Calculated properties

r2SCAN on HSE06 geometries run on monoclinic hafnium dioxide (space group P2_1/c, No. 14), nitrogen–hydrogen defect pair (N(O)–H(i)), charge -1, spin 1/2, on the O site with 3 Hf at a mean 2.08 Å, about C1 symmetry, nucleus: Hf with 7 O at 2.02 to 2.26 Å, 3.31 Å from the atom with the most spin (remark: hardly checked against measurements for such a metal; this charge is never the stable one; the orbital term is left out, and may be large; the isotropic part lacks core polarization) finished: Hf-177 isotropic HFCC = -11.2 MHz, ¹⁷⁷Hf dipolar HFC A_dip (A∥ = A_iso + 2A_dip) = 1.73 MHz